Computed values

trigonal ordered Sn0.125Ge0.625Si0.25 [P3m1, #156], 10% unlike-species pairs, P3m1 ordering by SCAN => energy relative to the P3m1 order with 20% unlike pairs 0.275 meV/atom
Cd2HgZn3Te6 [P3m1], P3m1 order with 30% unlike pairs by PBE+D3(BJ) (remark: doubtful: it includes the strain energy of another functional's geometry) => energy relative to the P3m1 order with 20% unlike pairs 0.255 meV/atom
trigonal ordered Mg0.2Zn0.8O [P3m1, #156], 10% unlike-species pairs, P3m1 ordering by r²SCAN => energy relative to the P3m1 order with 20% unlike pairs 1.129 meV/atom
trigonal ZnCdMg2Te4 [P3m1, #156], 10% unlike-species pairs, P3m1 ordering by PBE (remark: doubtful: it includes the strain energy of another functional's geometry) => energy relative to the P3m1 order with 20% unlike pairs -0.797 meV/atom